Crystal	System	Functional	Remark	¹¹⁵In C_Q [MHz]
amorphous InGaZnO₄ with a low mass density of 5.53 g cm⁻³	In atom (bonded to 6 O at 2.11 to 2.34 Å), no defects, quench #8	HSE06 on r2SCAN geometries	such values missed their lab check, which had only other elements; a learned potential made the glass; the sign means little, as η is near 1	-212